## W2O3(PO4)2 (P21/m)
r²SCAN results
gap slope with pressure: 13.7 meV/GPa
computed gap slope with log volume: -0.70 eV
computed least direct gap slope with log volume: -0.81 eV
hydrostatic bulk modulus: 51.3 GPa

## KSnS4 (P21/c)
r2SCAN+rVV10 results
gap slope with pressure: -16.8 meV/GPa
computed gap slope with log volume: 0.36 eV
computed least direct gap slope with log volume: 0.11 eV
hydrostatic bulk modulus: 21.2 GPa

## C12H12F3NO3S (P1)
r2SCAN+rVV10 results
gap slope with pressure: -82.4 meV/GPa
computed gap slope with log volume: 1.04 eV
computed least direct gap slope with log volume: 1.01 eV
hydrostatic bulk modulus: 12.7 GPa

## YScSe3 (C2)
r2SCAN+rVV10 results
gap slope with pressure: -74.4 meV/GPa
computed gap slope with log volume: 3.77 eV
computed least direct gap slope with log volume: 1.35 eV
hydrostatic bulk modulus: 50.6 GPa

## SrSnVF6 (P-31c)
r2SCAN+U results
gap slope with pressure: -231 meV/GPa
computed gap slope with log volume: 7.04 eV
computed least direct gap slope with log volume: 6.41 eV
log moment slope with log volume: 0.00
hydrostatic bulk modulus: 30.5 GPa

## CaSn2O5 (P-1)
r²SCAN results
gap slope with pressure: 48.1 meV/GPa
computed gap slope with log volume: -7.05 eV
computed least direct gap slope with log volume: -7.53 eV
hydrostatic bulk modulus: 147 GPa

## Sr2SnBiP (P21/m)
r2SCAN+rVV10 results
gap slope with pressure: 70.0 meV/GPa
computed gap slope with log volume: -2.36 eV
computed least direct gap slope with log volume: -2.22 eV
hydrostatic bulk modulus: 33.8 GPa

## ScAlSe3 (Pnma)
r2SCAN+rVV10 results
gap slope with pressure: 5.0 meV/GPa
computed gap slope with log volume: -0.17 eV
computed least direct gap slope with log volume: 1.07 eV
hydrostatic bulk modulus: 34.4 GPa